DFT results

nickel platinum silicide NiPtSi (P-62m), (11-21)-oriented surface by r²SCAN (remark: on the NiSi side of (11−21), nearest to Ni and Pt) → dissociative chemisorption energy of CH4 with fragments on neighbouring sites at the r²SCAN level -0.09 eV
gadolinium nickel aluminum carbide Gd2Ni2AlC (Immm), (001)-oriented surface by r²SCAN → dissociative chemisorption energy of CH4 with fragments on neighbouring sites at the r²SCAN level -0.62 eV, ΔE_ads of undissociated CH4 at the r²SCAN level -0.16 eV
Ni2IrZn2 (C2/m), (10-1) surface by r²SCAN (remark: on (10−1), C next to Ni and Zn, H to Ir and Ni) → dissociative chemisorption energy of CH4 with fragments on neighbouring sites at the r²SCAN level 0.63 eV
zirconium cobalt silicide ZrCo2Si2 (I4/mmm), (103)-oriented surface by r²SCAN (remark: on (103), nearest to Co) → dissociative chemisorption energy of CH4 with fragments on neighbouring sites at the r²SCAN level 0.40 eV
nickel iridium gallium germanide NiIrGaGe (R3), (10-11)-oriented surface by r²SCAN (remark: on the Ni2Ir side of (10−11), nearest to Ir) → dissociative chemisorption energy of CH4 with fragments on neighbouring sites at the r²SCAN level -0.41 eV